{"compound": "wurtzite GaN", "space_group": "P63mc, No. 186", "system": "substitutional Mn impurity at the Ga site adjacent to a substitutional P impurity at the N site, charge +2, spin 1, about C3v symmetry, nucleus: Ga with 4 N at 1.91 to 2.02 Å, 2.96 Å from the atom with the most spin, mean of 3 alike", "method": "r2SCAN on HSE06 geometries", "quadrupole coupling eQVzz/h of ⁶⁹Ga [MHz]": 28.1, "net spin on the atom (in its Voronoi cell) [electrons]": 0.010}
{"compound": "beta-Ga2O3", "system": "substitutional F impurity at the O site adjacent to a substitutional Li impurity at the Ga site, charge +2, spin 3/2, on the Ga site with 4 O at a mean 1.84 Å and the O site with 4 Ga at a mean 2.01 Å, about Cs symmetry, nucleus: Ga with 6 O at 1.93 to 2.06 Å, 2.02 Å from the atom with the most spin, mean of 2 alike", "method": "r2SCAN on HSE06 geometries", "remark": "the ground state is unsure", "quadrupole coupling eQVzz/h of ⁶⁹Ga [MHz]": 11.8, "net spin on the atom (in its Voronoi cell) [electrons]": -0.008}